{"compound": "TaTlF6", "space_group": "P312", "method": "DFT (r2SCAN)", "mass density [g/cm3]": 5.10, "cohesive energy per atom [eV atom⁻¹]": 5.09}